La4ZnSn8 (space group Pmm2) / DFT-r2SCAN / shortest Zn–Sn bond length 2.58 Å / nearest-neighbour Sn–Sn distance 2.89 Å / shortest La–Sn bond length 3.29 Å / shortest La–Zn bond length 3.44 Å
Ga<sub>3</sub>Ge (gallium germanide) (space group Fm-3m) / DFT-r2SCAN / Im ε<sub>inter</sub> at ħω = 0.5 eV 71 / Im ε<sub>inter</sub> at ħω = 0.75 eV 27 / Im ε<sub>inter</sub> at ħω = 1 eV 56 / Im ε<sub>inter</sub> at ħω = 1.25 eV 82 / Im ε<sub>inter</sub> at ħω = 1.5 eV 59 / Im ε<sub>inter</sub> at ħω = 2 eV 19